LDA predicts that MnCoPd2 (space group #47) (in the MnCoNi2 lattice) has a near-Fermi-level density of states (DOS, window half-width ≈ 0.4 eV) of 1.241 states/eV per atom and a maximum spin magnetic moment on a single atom of 2.111 Bohr magnetons.

PBE gives TiTaMoAl9 (space group #42) a near-Fermi-level density of states (DOS, window half-width ≈ 0.4 eV) of 0.265 states/eV per atom.